First-principles data

When MgVO3 (Cmcm) is calculated with DFT (PBEsol), the elastic-constant Debye temperature TD is 478.4 K.
When orthorhombic CrGe2 (#62) is calculated with DFT (PBEsol), the elastic-constant Debye temperature TD is 523.9 K.
When orthorhombic PtNi2B (#63) is calculated with DFT (r2SCAN), the elastic-constant Debye temperature TD is 349.5 K.
When VNiGa (P-6m2) is calculated with DFT (PBEsol), the elastic-constant Debye temperature TD is 442.9 K.
We ran DFT (PBEsol) on monoclinic ThPo2Br2 (#12) and found that its elastic-constant Debye temperature TD is 128.2 K.
We ran DFT (r2SCAN) on Mn2Al3Ga3 (C222) and found that its elastic-constant Debye temperature TD is 387.9 K.
We ran DFT (r2SCAN) on triclinic KNaTaNbS6 (#1) and found that its elastic-constant Debye temperature TD is 234.1 K.
When LaPtNi2Pd2 (Cmmm) is calculated with SG4, the elastic-constant Debye temperature TD is 327.9 K.